compound & space group & system & functional & remark & result \\
\hline
WVO4 & I41md & - & r²SCAN & - & formation energy per atom -2.4 eV/atom \\
B3AlP3As & Pmm2 & - & GFN1-xTB (tight binding) & - & atomic volume 14 Å3/atom \\
InAl2P3 & C2/m & 0.5 GPa & r²SCAN & - & lattice parameter a 13.51 angstrom; b-axis lattice constant 3.932 angstrom; c-axis lattice parameter 11.30 angstrom; ρ_calc 3.238 g/cm^3; average nearest-neighbor distance ⟨d_NN⟩ 2.320 angstrom; minimum first-shell distance around In 2.553 angstrom \\
C6H14F2N2O10Sn2 & P-1 & - & rev-vdW-DF2 & doubtful & hole conductivity effective mass (directional harmonic mean) 2.720 m0 \\
AgCuCl6 & R-3 & - & PBEsol & - & reflectance R at λ = 589 nm 51.33 %; refractive index at 589 nm 1.362; absorption index k at 589 nm 2.370; refractive index at 193 nm 1.926; absorption index k at 193 nm 0.374 \\
HgBe4S3Se2 & Imm2 & - & PET-MAD-S 1.6 (machine-learned potential) & - & formation energy per atom -0.9 eV/atom \\
zinc-blende BeS & F-43m & +2% biaxial strain in the (001) plane & SevenNet-l3i5 (machine-learned potential) & - & energy difference ΔE with respect to the unstrained lattice 4.740 meV per atom; mean biaxial stress (tension positive) 2.573 GPa \\
OsCl2F6 & R-3 & - & rev-vdW-DF2 & - & net magnetization 0.2 μ_B/atom \\